compound & symmetry & theory & bulk elastic modulus [GPa] \\
\hline
Mg2SeS & R-3m, #166 & r2SCAN+rVV10 & 74 \\
Tm2MgTiO6 & P2_1/c, #14 & r2SCAN+rVV10 & 190 \\
Rh5Ge3 & Pbam, #55 & DFT (r2SCAN) & 183 \\
TaV2C & Cmcm, #63 & DFT (r2SCAN) & 222 \\
Sc2VCo3 & R-3m, #166 & DFT (r2SCAN) & 162 \\
half-Heusler ScNiSb & F-43m, #216 & r2SCAN+rVV10 & 116 \\
V25O32 & P1 & r2SCAN+U & 178 \\
Cs2Se5 & P2_12_12_1, #19 & r2SCAN+rVV10 & 14 \\